Formula  Space group  Case  Functional  Result
LiPb2ReO6  Fm-3m  -  DFT-PBEsol  volume 12.2 Å³/atom
CuInAl  Amm2  -  DFT-PBEsol  density of states within about 0.4 eV of the Fermi level 0.343 states/eV per atom
Mg3SSeTe  P3m1  -  DFT-HSE06  computed band gap 2.26 eV
GaBNAs  P-6m2, no. 187  -  PBE+D3(BJ)  energy of formation 0.21 eV/atom
LiSbSe2  R-3m, no. 166  -  DFT-PBE  hole mass (harmonic mean over directions) 0.703 m_e
Li2TaNbO6  C2, no. 5  biaxially strained by -2.25% in the (001) plane, cell otherwise fixed  AM05  computed band gap 3.59 eV
MnFePdNi  P4mm  -  DFT-PBEsol  density of states within about 0.2 eV of the Fermi level 0.729 states/eV per atom; mean Fermi velocity 3.463 10⁵ m/s; spin polarisation near the Fermi level -49.95 %; largest spin moment on one atom 3.452 μB
CdCoS2  R3m, no. 160  -  DFT-PBEsol  volume 19.5 Å³/atom